1. Ti<sub>3</sub>HfO<sub>8</sub> (Immm, orthorhombic), uniaxial ε_[010] = +2%, ε<sub>⊥</sub> = 0: MACE-MPA-0+D3(BJ) (machine-learned potential) E<sub>strain</sub> 5.616 meV per atom, uniaxial tensile stress (negative in compression) 7.927 GPa
2. Sc<sub>3</sub>SbSe<sub>3</sub>Te<sub>3</sub> (Cm, monoclinic): PBE (remark: doubtful) conduction-band effective mass 0.89 mₑ
3. SbVSe<sub>4</sub> (P-6m2, hexagonal), uniaxially strained by +0.5% along [11-20]: PBE+D3(BJ) average transverse strain -0.123 %
4. ReVTa (Imma, orthorhombic): PBEsol formation energy -0.27 eV per atom
5. W<sub>2</sub>TeO<sub>9</sub> (Imma, orthorhombic), Imma ordering, 44% unlike pairs: PBE energy per atom referenced to the Cmmm atomic arrangement -8.700 meV per atom
6. PtPd<sub>3</sub>Ge<sub>2</sub>Si<sub>2</sub> (Pm, monoclinic), uniaxially strained by -0.5% along [100]: PBEsol d<sub>max</sub> from Ge to its first coordination shell 2.890 angstrom, average transverse strain 0.195 %
7. Mo<sub>2</sub>Zr<sub>4</sub>CN (P-3m1, trigonal): LDA density of states within about 0.2 eV of the Fermi energy 1.095 states/eV per atom
8. TiSi2O6 (C222): r²SCAN average volume per atom 15.6 A^3/atom
9. CoAgCs<sub>2</sub>F<sub>6</sub> (Fm-3m, cubic): LDA total magnetic moment per atom 0.29 μ_B/atom
10. MgCuZn4O6 (P3m1): PBE cell length a 3.279 angstrom, c lattice constant 15.81 angstrom, volumetric mass density 5.024 g/cc, average nearest-neighbour interatomic distance 1.990 angstrom, min. O–1NN distance 1.978 angstrom, d<sub>max</sub> from O to its first coordination shell 2.040 angstrom
11. zinc-blende InP (F-43m), +2% biaxial strain in the (001) plane: PBE volumetric mass density 4.481 g/cc, average nearest-neighbour interatomic distance 2.599 angstrom, min. P–1NN distance 2.599 angstrom, d<sub>max</sub> from P to its first coordination shell 2.599 angstrom, (001) out-of-plane strain -2.136 % [observed: unstrained InP (zincblende, F-43m): density 4810 kg/m³ (298 K)]
12. TiCsSSe (Pmm2, orthorhombic): PBEsol density of states within about 0.2 eV of the Fermi energy 0.687 states/eV per atom, mean carrier speed at the Fermi energy 1.374 10⁵ m/s, near-E<sub>F</sub> spin polarization 80.98 %, maximum atom-resolved spin moment 0.824 μ_B
13. Cd<sub>2</sub>PbSSe<sub>2</sub> (P-3m1, trigonal): AM05 incompressibility 65 GPa
14. InAlAs<sub>2</sub> (P-3m1, trigonal): PBEsol (remark: doubtful: it includes the strain energy of another functional's geometry) formation energy 0.09 eV per atom
15. zinc-blende cadmium telluride: GW (G₀W₀@PBE) calculated E<sub>g</sub>^dir 1.357 eV [observed: band gap 1.5 eV (bulk)]
16. AlMo<sub>2</sub>W (Ama2, orthorhombic): LAK density of states within about 0.2 eV of the Fermi energy 0.438 states/eV per atom